Calculated properties

At the r2SCAN+U shifted to the HSE06 gap level, Mg<sub>14</sub>MnVO<sub>16</sub> [Pmmm] shows a n<sub>∞</sub> of 1.76, an electronic part of the relative permittivity (ε<sub>el</sub>) of 3.10, a refractive index at a wavelength of 589 nm of 1.78, a static electronic birefringence of 0.022, a birefringence Δn at 589 nm of 0.028 and a reciprocal dispersive power of 46.
According to r2SCAN+rVV10, Ag₃PtCl₈ [No. 21] has a plasma energy ħω_p of 1.63 eV, a Fermi-surface rms average of v<sub>F</sub> of 2.07 ×10⁵ m/s, a product of electrical resistivity ρ and carrier mean free path λ of 58.0 ×10⁻¹⁶ Ω m², an ω<sub>p</sub>,min of 0.26 eV, a largest principal plasma frequency of 2.11 eV and a ρ × λ (best axis) of 37.1 ×10⁻¹⁶ Ω m².
At the r2SCAN level, TiV<sub>4</sub>W<sub>5</sub> [P4/mmm] shows a V–W nearest-neighbor distance of 2.64 Å and a Ti–W nearest-neighbor distance of 2.75 Å.
According to r2SCAN+rVV10, La<sub>6</sub>RhBi<sub>2</sub> [P-62m] has a shear modulus of elasticity of 21.8 GPa, a Young's modulus of 56.8 GPa, a lateral contraction ratio ν of 0.30, a theoretical density of 7.82 g/cc, a bulk modulus of 47.0 GPa and an elastic anisotropy (universal index) of 0.02.
At the r2SCAN+U level, NaCrF6 [Pnma] shows a saturation magnetisation μ_0M_s of 0.11 T.
According to r2SCAN, PrCoGe2 [Cmcm] has a V<sub>zz</sub>(Co) of -1.53 ×10²¹ V/m², an EFG asymmetry (Co) of 0.51, a magnitude of the Co quadrupole coupling constant of 15.6 MHz and a maximum cobalt nuclear quadrupole resonance (NQR) frequency of 3.25 MHz.
At the r2SCAN level, CaLa<sub>2</sub>Ni<sub>2</sub> [Cmmm] shows a first-neighbor distance r(Ni–Ni) of 2.67 Å, a La–Ni nearest-neighbor distance of 2.92 Å and a Ca–Ni nearest-neighbor distance of 3.32 Å.
According to r2SCAN, BaAu<sub>4</sub>Ge<sub>12</sub> [Im-3] has a formation enthalpy of -0.12 eV/atom.
At the r2SCAN level, YCoCuSi<sub>2</sub> [I-4m2] shows an optical reflectivity R at 450 nm of 45 %, an optical reflectivity R at 550 nm of 44 %, an optical reflectivity R at 633 nm of 55 % and an optical reflectivity R at 650 nm of 55 %.
At the r2SCAN level, Mn<sub>4</sub>AuZnN<sub>2</sub> [Amm2] shows a mean atoms-in-molecules (AIM) basin volume for Mn of 10.4 Å3, a mean atoms-in-molecules (AIM) basin volume for Au of 20.2 Å3, a mean atoms-in-molecules (AIM) basin volume for Zn of 16.4 Å3 and a mean atoms-in-molecules (AIM) basin volume for N of 10.3 Å3.
At the r2SCAN level, HfCrZn<sub>11</sub> [C2/m] shows a total magnetic moment per atom of 0.00 μ_B/atom.
At the r2SCAN level, LaMg<sub>4</sub> [I4/m] shows a first-neighbor distance r(Mg–Mg) of 2.86 Å and a La–Mg nearest-neighbor distance of 3.39 Å.
At the r2SCAN level, LaInAl [Pnma] shows a site-resolved magnetic moment (La) of 0.17 Bohr magnetons.
According to r2SCAN, ordered NiGa<sub>0.75</sub>Al<sub>0.25</sub> [P4/mmm] has an interband imaginary permittivity ε″ at 3 eV of 8.3 and an interband imaginary permittivity ε″ at 5 eV of 7.3.
At the r2SCAN level, Y<sub>2</sub>Hf<sub>5</sub>Ir<sub>3</sub> [Cmc2<sub>1</sub>] shows a density of states at the Fermi energy including spin-orbit interaction of 0.79 per eV per atom and a cohesion energy calculated with SO coupling of 6.47 eV/atom.
According to r2SCAN, Nb<sub>3</sub>Au<sub>2</sub> [I4/mmm] has a ρλ along the worst axis of 22.4 ×10⁻¹⁶ Ω m².
According to r2SCAN+rVV10, Na<sub>3</sub>CeSn<sub>2</sub>Se<sub>6</sub> [C2/m] has a total magnetic moment per atom of 0.00 μ_B/atom.
At the r2SCAN level, CoNiAs [Amm2] shows a Co 3d contribution to N(E<sub>F</sub>) in states per eV per Co atom of 0.53, a Ni 3d contribution to N(E<sub>F</sub>) in states per eV per Ni atom of 0.27, an As 4s contribution to N(E<sub>F</sub>) in states per eV per As atom of 0.027 and an As 4p contribution to N(E<sub>F</sub>) in states per eV per As atom of 0.15.
At the r2SCAN level, W6Mo5Mn [P-1] shows a mean Bader charge on tungsten atoms of -0.12 e, a mean Bader charge on molybdenum atoms of 0.08 e and a mean Bader charge on manganese atoms of 0.31 e.
At the r2SCAN level, NbO(AsO4) [Pna21] shows a V<sub>zz</sub>(Nb) of 3.53 ×10²¹ V/m², an EFG asymmetry (Nb) of 0.48, a magnitude of the Nb quadrupole coupling constant of 27.3 MHz, a maximum niobium nuclear quadrupole resonance (NQR) frequency of 4.46 MHz, a V<sub>zz</sub>(As) of -1.83 ×10²¹ V/m² and an EFG asymmetry (As) of 0.76.
At the r2SCAN+rVV10 shifted to the HSE06 gap level, CsSrPS<sub>4</sub> [P2<sub>1</sub>/m] shows a n<sub>∞</sub> of 2.04, an electronic part of the relative permittivity (ε<sub>el</sub>) of 4.17, a refractive index at a wavelength of 589 nm of 2.10, a static electronic birefringence of 0.044, a birefringence Δn at 589 nm of 0.053 and a reciprocal dispersive power of 24.
According to r2SCAN+U, CaMg<sub>14</sub>VO<sub>16</sub> [P4/mmm] has a m<sub>e</sub>* (DOS) of 0.37 m₀, a N<sub>c</sub> at 300 K of 5.6e+18 cm^-3, a CB1–CB2 separation within the CBM spin channel of 1.42 eV, a hole density-of-states effective mass of 36 m₀, an effective density of states for holes at T = 300 K of 5.3e+21 cm^-3 and a splitting between the top valence band and the next same-spin band of 0.00 eV.
According to r2SCAN, Hf<sub>3</sub>RuAl<sub>3</sub>Si<sub>2</sub> [P-62m] has a perceptual lightness L* of 77, an a* coordinate in CIELAB color space of 5, a CIE 1976 b* coordinate of 0.00 and a metric chroma C*<sub>ab</sub> of 5.
According to r2SCAN+rVV10 shifted to the HSE06 gap, C<sub>10</sub>H<sub>6</sub>I<sub>2</sub> [Cc] has a calculated absorption threshold measured from the band-gap energy of 0.07 eV, an energy at which direct absorption first reaches 10 per micrometre of 3.21 eV, an α<sub>dir</sub>(589 nm) of 0.86 per μm and a η<sub>max</sub> of an ideal 0.5 μm thick solar cell (direct transitions only) of 16.7 %.
At the r2SCAN level, Zr<sub>3</sub>Ta [Cmcm] shows a free-carrier plasma energy without interband screening of 3.88 eV, a lowest bare plasma energy over all polarisations of 3.74 eV, a lowest bulk plasmon energy of 17.30 eV, a −ε<sub>1</sub>/ε<sub>2</sub> at 633 nm of 0.21, an absorptance averaged over the solar spectrum in the opaque limit of 37 % and a fraction of daylight transmitted by a 10-nm-thick film of 25 %.
According to r2SCAN, MgIr<sub>4</sub> [I4/m] has a volume-normalised absorption cross-section of a small spherical particle in water over 400–700 nm of 7.1 μm²/μm³ and a volume-normalised absorption cross-section of a small spherical particle in water over 700–1350 nm of 2.3 μm²/μm³.
At the r2SCAN level, Sc<sub>2</sub>Pt<sub>3</sub>Cu<sub>3</sub> [Pmmm] shows a density of states at the Fermi energy including spin-orbit interaction of 0.45 per eV per atom and a cohesion energy calculated with SO coupling of 5.10 eV/atom.
According to r2SCAN+rVV10, BiHgI [C2/m] has a valence-band separation E<sub>v1</sub> − E<sub>v2</sub> of 0.18 eV.
According to r2SCAN, Ba<sub>3</sub>(BO<sub>3</sub>)<sub>2</sub> [R-3c] has an ab-plane effective electron mass of 0.62 m₀ and an electron m* (∥ c) of 0.37 m₀.
According to r2SCAN, MgMnGa [P21/m] has a max. atomic-sphere spin moment m<sub>s</sub> of 3.75 Bohr magnetons.
At the r2SCAN level, HfNbSi2P2 [P4mm] shows an avg. Im ε<sub>inter</sub> for λ from 800 to 2500 nm of 17.
According to HSE06, MgScGaS<sub>4</sub> [Imma] has a calculated minimum direct band gap of 1.40 eV and a calculated E<sub>gap</sub> with SO coupling of 1.38 eV.